[CHGNet 0.3.0 (machine-learned potential)] L12 LiAl3, +4.5% shear strain between [001] and [110]: lowest optical phonon at the zone centre (negative if imaginary) = 129.1 cm⁻¹
[GGA-PBEsol] ordered Cd0.5Zn0.5Se [R3m, #160]: volume = 25.2 Å³/atom
[MACE-MPA-0 (machine-learned potential)] ordered Ge1.5Si1.5N4 [Pm, #6]: volume = 11.6 Å³/atom
[HSE06 hybrid DFT] MoSeTe, two-dimensional structure (remark: doubtful): ionization potential = 5.92 eV
[PET-OMat-S (machine-learned potential)] CoNi2Sn6 [Immm, #71] (remark: without LO-TO splitting): highest zone-center phonon = 183 cm-1
[GGA-PBEsol] TaMn2 Laves phase, +1.6% biaxial strain in the (0001) plane, other dimensions held: density of states within about 0.4 eV of the Fermi level = 1.469 states/eV per atom, energy relative to the unstrained cell = 12.54 meV/atom, mean in-plane stress, positive in tension = 9.518 GPa
[optB88-vdW] Sc3CoC4 [Immm]: computed band gap = 0.00 eV [lab value: band gap 0 eV (a metal, no gap)]
[PBE0@PBE] MgCdZnO3 [Imm2, #44], +1.5% uniaxial strain along [100]: computed band gap = 2.96 eV
[GGA-PBEsol] MgZn2O3 [P3m1, #156], at 12 GPa: electron effective mass = 0.22 m_e
[GGA-PBEsol] In2Ga2N3As [Pmm2]: density = 6.393 g/cm³, mean distance to the nearest neighbour = 2.110 Å, lattice constant a = 3.559 Å, lattice constant b = 7.069 Å, lattice constant c = 5.017 Å, mean distance from the N site to its 4 nearest neighbours = 2.109 Å
[r2SCAN meta-GGA] half-Heusler MgNiBi, at 3 GPa: volume = 19.2 Å³/atom
[GGA-PBEsol] Ba2LaTaO6 [R-3], +2% biaxial strain in the (0001) plane: volume = 16.3 Å³/atom
[GGA-PBE] BaPbZr2O6 [Pmm2, #25], +3% biaxial strain in the (100) plane (remark: doubtful): electron effective mass = 0.74 m_e
[SevenNet-0 (machine-learned potential)] TaAs [I41md, #109]: shear modulus (Hill average) = 48.66 GPa, Young's modulus (Hill average) = 132.7 GPa, elastic constant C11 = 246.7 GPa, elastic constant C12 = 181.4 GPa, elastic constant C13 = 122.5 GPa, elastic constant C33 = 170.9 GPa
[GFN1-xTB (tight binding)] WMoS4 [P-6m2], +3% biaxial strain in the (0001) plane (remark: doubtful: it relaxed to a cell whose proportions differ from the given one's by over 8%): hole mass (harmonic mean over directions) = 0.641 m_e, energy relative to the unstrained cell = 19.70 meV/atom, mean in-plane stress, positive in tension = 5.798 GPa
[PBE0@PBE] ZnTe [F-43m, #216], -1.5% uniaxial strain along [110]: computed band gap = 2.62 eV [lab value: unstrained ZnTe (cubic, F-43m): band gap 2.2 eV (298 K)]